Within r2SCAN+rVV10, trigonal ordered AsTeI0.5Br0.5 (P3m1) (remark: without LO-TO splitting) is found to have a highest zone-center phonon frequency of 232 cm⁻¹.